Calculated properties

orthorhombic Ba2SrTi3O9 [Amm2]
functional: PBEsol
formation enthalpy: -3.3 eV per atom